binary-encounter-Bethe (BEB) theory on Hartree-Fock orbitals with an ωB97M-V threshold gives gaseous Ca(OH)2 (name: dihydroxocalcium) (remark: not checked against measurements) an electron-impact ionization rate coefficient (Maxwellian electrons, kT = 2 eV) of 2.5e-16 m³/s, an electron-impact ionization rate coefficient (Maxwellian electrons, kT = 3 eV) of 1.9e-15 m³/s, an electron-impact ionization rate coefficient (Maxwellian electrons, kT = 5 eV) of 1.1e-14 m³/s and an electron-impact ionization rate coefficient (Maxwellian electrons, kT = 10 eV) of 5.4e-14 m³/s.

binary-encounter-Bethe (BEB) theory on Hartree-Fock orbitals with an ωB97M-V threshold predicts that gaseous Rh(hfac)(C2H4)2 (name: bis(ethylene)(hexafluoroacetylacetonato)rhodium) (remark: not checked against measurements; Hartree-Fock's electronic state may differ from DFT's) has an electron-impact ionization rate coefficient (Maxwellian electrons, kT = 2 eV) of 5.9e-16 m³/s, an electron-impact ionization rate coefficient (Maxwellian electrons, kT = 3 eV) of 4.4e-15 m³/s, an electron-impact ionization rate coefficient (Maxwellian electrons, kT = 5 eV) of 2.9e-14 m³/s and an electron-impact ionization rate coefficient (Maxwellian electrons, kT = 10 eV) of 1.6e-13 m³/s.

binary-encounter-Bethe (BEB) theory on Hartree-Fock orbitals with an ωB97M-V threshold predicts that gaseous Hf(OtBu)4 (name: tetrakis(tert-butoxo)hafnium) (remark: not checked against measurements; Hartree-Fock's electronic state may differ from DFT's) has an electron-impact ionization rate coefficient (Maxwellian electrons, kT = 2 eV) of 7.8e-16 m³/s, an electron-impact ionization rate coefficient (Maxwellian electrons, kT = 3 eV) of 7.2e-15 m³/s, an electron-impact ionization rate coefficient (Maxwellian electrons, kT = 5 eV) of 5.3e-14 m³/s and an electron-impact ionization rate coefficient (Maxwellian electrons, kT = 10 eV) of 3.1e-13 m³/s.

binary-encounter-Bethe (BEB) theory on Hartree-Fock orbitals with an ωB97M-V threshold predicts that gaseous WH2F2 (name: difluorodihydridotungsten) (remark: not checked against measurements; Hartree-Fock's electronic state may differ from DFT's; a ground state's spin is unsure) has an electron-impact ionization rate coefficient (Maxwellian electrons, kT = 2 eV) of 1.3e-16 m³/s, an electron-impact ionization rate coefficient (Maxwellian electrons, kT = 3 eV) of 1e-15 m³/s, an electron-impact ionization rate coefficient (Maxwellian electrons, kT = 5 eV) of 7.2e-15 m³/s and an electron-impact ionization rate coefficient (Maxwellian electrons, kT = 10 eV) of 4.1e-14 m³/s.

binary-encounter-Bethe (BEB) theory on Hartree-Fock orbitals with an ωB97M-V threshold gives gaseous TaF5(AsH3) (name: (arsine)pentafluorotantalum) (remark: not checked against measurements; Hartree-Fock's electronic state may differ from DFT's) an electron-impact ionization rate coefficient (Maxwellian electrons, kT = 2 eV) of 5.9e-17 m³/s, an electron-impact ionization rate coefficient (Maxwellian electrons, kT = 3 eV) of 7.4e-16 m³/s, an electron-impact ionization rate coefficient (Maxwellian electrons, kT = 5 eV) of 7.2e-15 m³/s and an electron-impact ionization rate coefficient (Maxwellian electrons, kT = 10 eV) of 5.3e-14 m³/s.

binary-encounter-Bethe (BEB) theory on Hartree-Fock orbitals with an ωB97M-V threshold gives gaseous GaH2(OEt) (name: ethoxodihydridogallium) (remark: not checked against measurements) an electron-impact ionization rate coefficient (Maxwellian electrons, kT = 2 eV) of 2.4e-16 m³/s, an electron-impact ionization rate coefficient (Maxwellian electrons, kT = 3 eV) of 2e-15 m³/s, an electron-impact ionization rate coefficient (Maxwellian electrons, kT = 5 eV) of 1.3e-14 m³/s and an electron-impact ionization rate coefficient (Maxwellian electrons, kT = 10 eV) of 7.1e-14 m³/s.

binary-encounter-Bethe (BEB) theory on Hartree-Fock orbitals with an ωB97M-V threshold predicts that gaseous Mg(NH2)(NEt2) (name: amido(diethylamido)magnesium) (remark: not checked against measurements) has an electron-impact ionization rate coefficient (Maxwellian electrons, kT = 2 eV) of 9.1e-16 m³/s, an electron-impact ionization rate coefficient (Maxwellian electrons, kT = 3 eV) of 5.3e-15 m³/s, an electron-impact ionization rate coefficient (Maxwellian electrons, kT = 5 eV) of 2.9e-14 m³/s and an electron-impact ionization rate coefficient (Maxwellian electrons, kT = 10 eV) of 1.4e-13 m³/s.

binary-encounter-Bethe (BEB) theory on Hartree-Fock orbitals with an ωB97M-V threshold gives gaseous SrI2 (name: strontium diiodide) (remark: not checked against measurements) an electron-impact ionization rate coefficient (Maxwellian electrons, kT = 2 eV) of 1.4e-15 m³/s, an electron-impact ionization rate coefficient (Maxwellian electrons, kT = 3 eV) of 8.9e-15 m³/s, an electron-impact ionization rate coefficient (Maxwellian electrons, kT = 5 eV) of 4.3e-14 m³/s and an electron-impact ionization rate coefficient (Maxwellian electrons, kT = 10 eV) of 1.6e-13 m³/s.

binary-encounter-Bethe (BEB) theory on Hartree-Fock orbitals with an ωB97M-V threshold gives gaseous Ge(OMe)3 (name: trimethoxogermanium) (remark: not checked against measurements) an electron-impact ionization rate coefficient (Maxwellian electrons, kT = 2 eV) of 2.8e-16 m³/s, an electron-impact ionization rate coefficient (Maxwellian electrons, kT = 3 eV) of 2.2e-15 m³/s, an electron-impact ionization rate coefficient (Maxwellian electrons, kT = 5 eV) of 1.6e-14 m³/s and an electron-impact ionization rate coefficient (Maxwellian electrons, kT = 10 eV) of 9.1e-14 m³/s.

binary-encounter-Bethe (BEB) theory on Hartree-Fock orbitals with an ωB97M-V threshold predicts that gaseous Al(MeCp)Me2 (name: dimethyl(methylcyclopentadienyl)aluminium) (remark: not checked against measurements) has an electron-impact ionization rate coefficient (Maxwellian electrons, kT = 2 eV) of 8.4e-16 m³/s, an electron-impact ionization rate coefficient (Maxwellian electrons, kT = 3 eV) of 5.6e-15 m³/s, an electron-impact ionization rate coefficient (Maxwellian electrons, kT = 5 eV) of 3.2e-14 m³/s and an electron-impact ionization rate coefficient (Maxwellian electrons, kT = 10 eV) of 1.6e-13 m³/s.

binary-encounter-Bethe (BEB) theory on Hartree-Fock orbitals with an ωB97M-V threshold predicts that gaseous Bi(vinyl)3 (name: trivinylbismuth) (remark: not checked against measurements) has an electron-impact ionization rate coefficient (Maxwellian electrons, kT = 2 eV) of 9.1e-16 m³/s, an electron-impact ionization rate coefficient (Maxwellian electrons, kT = 3 eV) of 6.1e-15 m³/s, an electron-impact ionization rate coefficient (Maxwellian electrons, kT = 5 eV) of 3.4e-14 m³/s and an electron-impact ionization rate coefficient (Maxwellian electrons, kT = 10 eV) of 1.5e-13 m³/s.

binary-encounter-Bethe (BEB) theory on Hartree-Fock orbitals with an ωB97M-V threshold gives gaseous Rh(thd)(CO)2 (name: dicarbonyl(2,2,6,6-tetramethyl-3,5-heptanedionato)rhodium) (remark: not checked against measurements; Hartree-Fock's electronic state may differ from DFT's) an electron-impact ionization rate coefficient (Maxwellian electrons, kT = 2 eV) of 7.2e-16 m³/s, an electron-impact ionization rate coefficient (Maxwellian electrons, kT = 3 eV) of 5.8e-15 m³/s, an electron-impact ionization rate coefficient (Maxwellian electrons, kT = 5 eV) of 4e-14 m³/s and an electron-impact ionization rate coefficient (Maxwellian electrons, kT = 10 eV) of 2.3e-13 m³/s.

binary-encounter-Bethe (BEB) theory on Hartree-Fock orbitals with an ωB97M-V threshold gives gaseous MoOCl(NH2) (name: amidochlorooxomolybdenum) (remark: not checked against measurements; Hartree-Fock's electronic state may differ from DFT's; a ground state's spin is unsure) an electron-impact ionization rate coefficient (Maxwellian electrons, kT = 2 eV) of 2.4e-16 m³/s, an electron-impact ionization rate coefficient (Maxwellian electrons, kT = 3 eV) of 1.9e-15 m³/s, an electron-impact ionization rate coefficient (Maxwellian electrons, kT = 5 eV) of 1.3e-14 m³/s and an electron-impact ionization rate coefficient (Maxwellian electrons, kT = 10 eV) of 7.2e-14 m³/s.

binary-encounter-Bethe (BEB) theory on Hartree-Fock orbitals with an ωB97M-V threshold gives gaseous ReO2(OH) (name: hydroxodioxorhenium) (remark: not checked against measurements; Hartree-Fock's electronic state may differ from DFT's) an electron-impact ionization rate coefficient (Maxwellian electrons, kT = 2 eV) of 1.4e-16 m³/s, an electron-impact ionization rate coefficient (Maxwellian electrons, kT = 3 eV) of 1.1e-15 m³/s, an electron-impact ionization rate coefficient (Maxwellian electrons, kT = 5 eV) of 8.1e-15 m³/s and an electron-impact ionization rate coefficient (Maxwellian electrons, kT = 10 eV) of 4.7e-14 m³/s.

binary-encounter-Bethe (BEB) theory on Hartree-Fock orbitals with an ωB97M-V threshold predicts that gaseous Hf(OH)4 (name: tetrahydroxohafnium) (remark: not checked against measurements; Hartree-Fock's electronic state may differ from DFT's) has an electron-impact ionization rate coefficient (Maxwellian electrons, kT = 2 eV) of 1.3e-16 m³/s, an electron-impact ionization rate coefficient (Maxwellian electrons, kT = 3 eV) of 1.3e-15 m³/s, an electron-impact ionization rate coefficient (Maxwellian electrons, kT = 5 eV) of 1.1e-14 m³/s and an electron-impact ionization rate coefficient (Maxwellian electrons, kT = 10 eV) of 6.3e-14 m³/s.

binary-encounter-Bethe (BEB) theory on Hartree-Fock orbitals with an ωB97M-V threshold gives gaseous LaCl2(NMe2) (name: dichloro(dimethylamido)lanthanum) (remark: not checked against measurements; Hartree-Fock's electronic state may differ from DFT's) an electron-impact ionization rate coefficient (Maxwellian electrons, kT = 2 eV) of 5.9e-16 m³/s, an electron-impact ionization rate coefficient (Maxwellian electrons, kT = 3 eV) of 4.5e-15 m³/s, an electron-impact ionization rate coefficient (Maxwellian electrons, kT = 5 eV) of 2.8e-14 m³/s and an electron-impact ionization rate coefficient (Maxwellian electrons, kT = 10 eV) of 1.4e-13 m³/s.

binary-encounter-Bethe (BEB) theory on Hartree-Fock orbitals with an ωB97M-V threshold gives gaseous CH3CHF (name: 1-fluoroethyl radical) (remark: not checked against measurements) an electron-impact ionization rate coefficient (Maxwellian electrons, kT = 2 eV) of 1.5e-16 m³/s, an electron-impact ionization rate coefficient (Maxwellian electrons, kT = 3 eV) of 9.6e-16 m³/s, an electron-impact ionization rate coefficient (Maxwellian electrons, kT = 5 eV) of 5.9e-15 m³/s and an electron-impact ionization rate coefficient (Maxwellian electrons, kT = 10 eV) of 3.3e-14 m³/s.

binary-encounter-Bethe (BEB) theory on Hartree-Fock orbitals with an ωB97M-V threshold gives gaseous Ga(NEt2) (name: (diethylamido)gallium) (remark: not checked against measurements) an electron-impact ionization rate coefficient (Maxwellian electrons, kT = 2 eV) of 8.7e-16 m³/s, an electron-impact ionization rate coefficient (Maxwellian electrons, kT = 3 eV) of 5.1e-15 m³/s, an electron-impact ionization rate coefficient (Maxwellian electrons, kT = 5 eV) of 2.6e-14 m³/s and an electron-impact ionization rate coefficient (Maxwellian electrons, kT = 10 eV) of 1.2e-13 m³/s.

binary-encounter-Bethe (BEB) theory on Hartree-Fock orbitals with an ωB97M-V threshold gives gaseous AsH2(NMe2) (name: (dimethylamino)arsine) (remark: not checked against measurements) an electron-impact ionization rate coefficient (Maxwellian electrons, kT = 2 eV) of 4.7e-16 m³/s, an electron-impact ionization rate coefficient (Maxwellian electrons, kT = 3 eV) of 3.2e-15 m³/s, an electron-impact ionization rate coefficient (Maxwellian electrons, kT = 5 eV) of 1.9e-14 m³/s and an electron-impact ionization rate coefficient (Maxwellian electrons, kT = 10 eV) of 9.1e-14 m³/s.

binary-encounter-Bethe (BEB) theory on Hartree-Fock orbitals with an ωB97M-V threshold gives gaseous La(OH)3 (name: trihydroxolanthanum) (remark: not checked against measurements; Hartree-Fock's electronic state may differ from DFT's) an electron-impact ionization rate coefficient (Maxwellian electrons, kT = 2 eV) of 1.8e-16 m³/s, an electron-impact ionization rate coefficient (Maxwellian electrons, kT = 3 eV) of 1.7e-15 m³/s, an electron-impact ionization rate coefficient (Maxwellian electrons, kT = 5 eV) of 1.2e-14 m³/s and an electron-impact ionization rate coefficient (Maxwellian electrons, kT = 10 eV) of 6.5e-14 m³/s.

binary-encounter-Bethe (BEB) theory on Hartree-Fock orbitals with an ωB97M-V threshold predicts that gaseous AsCl (name: arsenic monochloride) (remark: not checked against measurements) has an electron-impact ionization rate coefficient (Maxwellian electrons, kT = 2 eV) of 3.7e-16 m³/s, an electron-impact ionization rate coefficient (Maxwellian electrons, kT = 3 eV) of 2.5e-15 m³/s, an electron-impact ionization rate coefficient (Maxwellian electrons, kT = 5 eV) of 1.4e-14 m³/s and an electron-impact ionization rate coefficient (Maxwellian electrons, kT = 10 eV) of 6.1e-14 m³/s.

binary-encounter-Bethe (BEB) theory on Hartree-Fock orbitals with an ωB97M-V threshold gives gaseous Rh(O2CH)2 (name: bis(formato)rhodium) (remark: not checked against measurements; Hartree-Fock's electronic state may differ from DFT's) an electron-impact ionization rate coefficient (Maxwellian electrons, kT = 2 eV) of 1.2e-16 m³/s, an electron-impact ionization rate coefficient (Maxwellian electrons, kT = 3 eV) of 1.3e-15 m³/s, an electron-impact ionization rate coefficient (Maxwellian electrons, kT = 5 eV) of 1e-14 m³/s and an electron-impact ionization rate coefficient (Maxwellian electrons, kT = 10 eV) of 6.7e-14 m³/s.

binary-encounter-Bethe (BEB) theory on Hartree-Fock orbitals with an ωB97M-V threshold gives gaseous W(CO)2 (name: dicarbonyltungsten) (remark: not checked against measurements; Hartree-Fock's electronic state may differ from DFT's) an electron-impact ionization rate coefficient (Maxwellian electrons, kT = 2 eV) of 8.9e-16 m³/s, an electron-impact ionization rate coefficient (Maxwellian electrons, kT = 3 eV) of 4.8e-15 m³/s, an electron-impact ionization rate coefficient (Maxwellian electrons, kT = 5 eV) of 2.3e-14 m³/s and an electron-impact ionization rate coefficient (Maxwellian electrons, kT = 10 eV) of 9.3e-14 m³/s.

binary-encounter-Bethe (BEB) theory on Hartree-Fock orbitals with an ωB97M-V threshold gives gaseous InH3(CO) (name: carbonyltrihydridoindium) (remark: not checked against measurements) an electron-impact ionization rate coefficient (Maxwellian electrons, kT = 2 eV) of 2.5e-16 m³/s, an electron-impact ionization rate coefficient (Maxwellian electrons, kT = 3 eV) of 2e-15 m³/s, an electron-impact ionization rate coefficient (Maxwellian electrons, kT = 5 eV) of 1.2e-14 m³/s and an electron-impact ionization rate coefficient (Maxwellian electrons, kT = 10 eV) of 5.7e-14 m³/s.